[AM05] Ru4CoNi3Al8 (I4/mmm) (remark: doubtful: it includes the strain energy of another functional's geometry): formation energy referenced to the P4/mmm phases of RuCoAl2 and RuNiAl2 = -9.283 meV atom⁻¹
[AM05] Ru4Co3NiAl8 (I4/mmm) (remark: doubtful: it includes the strain energy of another functional's geometry): formation energy referenced to the P4/mmm phases of RuCoAl2 and RuNiAl2 = -5.005 meV atom⁻¹